cobalt germanide CoGe$_{2}$ [Cmce] by DFT-r2SCAN -> shear modulus 77 GPa, Young's modulus 197 GPa